Crystal	Space group	System	Theory	Remark	EA [eV]	lab value
Sb₂S₃	R3̄m, no. 166	two-dimensional crystal, 1 layer	PBE+D3(BJ)	-	5.1	-
ordered In₀.₂Ga₀.₄Al₀.₄Sb	R3m, no. 160	(112̄0) face, 8.9 Å film	r2SCAN	-	3.9	-
TiLaLiO₄	P4/nmm, no. 129	(100) face, 9.4 Å film	PBE	-	2.7	-
ordered Mg₀.₅Zn₀.₅O	R3m, no. 160	(112̄0) face, 4.9 Å film	HSE06	-	2.9	-
CuPt-type In₀.₅Ga₀.₅P	-	(112̄0) face, 6.0 Å film	PBE0@PBE	-	4.2	-
Si2GeSn	P3m1	(11-20) surface, 8.2 Å film, hydrogen-capped	HSEsol	-	3.1	-
PtZrS₂Se₂	-	I atom occupying a S lattice site (I_S) (next to 1 Pt and 2 Zr) in a sheet, 25% I	r2SCAN	doubtful	5.3	-
PbSnI6	R3	sheet, 2 layers	r2SCAN	-	5.3	-
geikielite (TiMgO₃)	-	(0001) face, 18.5 Å film	BLYP	-	2.2	-
HfSeTe	-	two-dimensional crystal	LAK	doubtful	4.6	-
BiSbSe₃	Pnma, no. 62	(100) face, 17.4 Å film	r2SCAN	-	4.3	-
InP	-	(110) face, 6.3 Å film	RPBE+D3(BJ)	-	4.5	electron affinity 4.38 eV (single crystal, (110) face, photoelectric threshold minus gap)
BiS2	C2/m	(001) surface, 13.2 Å film	PBEsol	-	3.9	-
ordered YSc₀.₅In₀.₅N₂	I4̄m2, no. 119	(100) face, 12.0 Å film	PBE0+D3(BJ)	-	1.7	-
InGaO₃	R3c, no. 161	(112̄0) face, 10.5 Å film	r2SCAN	-	5.3	-
InAlO3	R3c	(11-20) surface, 7.7 Å film	LDA	-	5.0	-
GaN	-	(10-10) film, about 14 Å thick, with In for the outermost Ga	PBE	-	4.2	-
ordered InSe₀.₅S₀.₅	P3m1, no. 156	two-dimensional crystal, 3 layers	revPBE+D3(BJ)	doubtful	4.7	-
chalcopyrite SnZnAs₂	-	(110) face, 8.3 Å film	rSCAN	-	4.5	-
Mo₂Ta₂O₁₁	R3̄m, no. 166	two-dimensional crystal, 1 layer	HSE06@PBE	-	5.3	-
ordered Ge₀.₂₅Si₀.₇₅	P2/m, no. 10	(001) face, 13.5 Å film, hydrogen-capped	PBEsol	-	3.8	-
Ga5PAs2Sb2	R3m	(11-20) surface, 8.2 Å film	LAK	-	3.9	-
ordered InTe₀.₅Se₀.₅	R3m, no. 160	two-dimensional crystal, 2 layers	PBE+D3(BJ)	doubtful	4.3	-
wurtzite ZnSe	P63mc	(10-10) surface, 10.3 Å film	PBEsol	-	4.0	ZnSe (F-43m): electron affinity 4.09 eV (300 K)
CsCNS	Pnma	(100) surface, 4.0 Å film	PBE	-	1.4	-
Zn₂MgO₃	Immm, no. 71	(001) face, 18.0 Å film	HSE06@PBE	-	4.5	-
β-Si3N4	P63/m	(0001) surface, 4.4 Å film	rev-vdW-DF2	-	4.7	Si3N4 (amorphous): electron affinity 2 eV
ordered Sc₀.₆In₀.₂Al₀.₂N	Imm2, no. 44	(010) face, 9.0 Å film	PBEsol	-	3.2	-
AlGaNAs	P3m1, no. 156	(112̄0) face, 5.3 Å film	PBEsol	-	4.2	-
wurtzite CdTe	P6₃mc, no. 186	(101̄0) face, 15.9 Å film	r2SCAN+D4	-	4.0	CdTe (zinc blende, F-43m): electron affinity 4.3 eV
MgTe	Fm-3m	(110) surface, 12.5 Å film	PBE0@PBE	-	3.7	-
SrBr₂	Pnma, no. 62	(100) face, 17.3 Å film	HSE06@PBE	-	2.1	-